Simulation summary

Within r²SCAN+rVV10//rev-vdW-DF2, the reaction Rh(acac)(CO)2* → Rh(CH3C(O)CHC(CH2)O)(CO)2* + H* on Si-terminated MnP-type RhSi(011) (axes b < a < c) (acac: acetylacetonate) (remark: the same calculation in rev-vdW-DF2 missed its lab check) is found to have an activation energy from the adsorbed reactant of 0.33 eV and a transition-state energy relative to the gas-phase reactant of -2.96 eV.
Within rev-vdW-DF2, the reaction CH3C(CH2)CH2* → tmm* + H* on Si-terminated tetragonal MoSi2(112) (tmm: trimethylenemethane) (remark: this method missed its lab check) is found to have an activation energy from the adsorbed reactant of 0.92 eV.
the decomposition of surface-bound CN to surface-bound carbon and nitrogen atoms on aluminum/scandium-terminated Al$_{3}$Sc(111) was studied in rev-vdW-DF2 (remark: this method missed its lab check; the surface itself rearranges), where its activation energy from the adsorbed reactant equals 0.72 eV.
Within optB88-vdW//rev-vdW-DF2, CH$_{3}$C(CH$_{3}$)NH_ads → CH$_{3}$C(CH$_{3}$)N_ads + H_ads on silicon-terminated Mo$_{3}$Si(110) (remark: the same calculation in rev-vdW-DF2 missed its lab check) is found to have an activation energy from the adsorbed reactant of 1.20 eV and a transition-state energy relative to the gas-phase reactant of -0.19 eV.
Within optB88-vdW//rev-vdW-DF2, the ring-opening step C6(ring, ad) → C6(chain, ad) at the Rh(111) surface (chain-C6: a chain of bare carbon atoms, ring-C6: a ring of bare carbon atoms) (remark: the same calculation in rev-vdW-DF2 missed its lab check) is found to have an activation energy from the adsorbed reactant of 1.15 eV.
the elementary step Pt(CH$_{3}$)$_{2}$* + * → Pt(CH$_{2}$)(CH$_{3}$)* + H* on Pt(111) was studied in RPBE//rev-vdW-DF2 (remark: a stray imaginary mode, so a lower structure may lie near), where its activation energy from the adsorbed reactant equals 0.78 eV.
Within optB88-vdW//rev-vdW-DF2, the surface reaction chain-C6(ads) → CCCC(ads) + C2(ads) on the (110) surface of IrAl terminated by Al and Ir (chain-C6: a chain of bare carbon atoms) (remark: the same calculation in rev-vdW-DF2 missed its lab check) is found to have an activation energy from the adsorbed reactant of 1.34 eV.
the reaction MeCpH* → (MeCp)* + H* on Si-terminated PtSi(011) (axes b < a < c) (MeCpH: 1-methylcyclopentadiene) was studied in rev-vdW-DF2 (remark: this method missed its lab check), where its activation energy from the adsorbed reactant equals 1.29 eV and its transition-state energy relative to the gas-phase reactant equals -0.88 eV.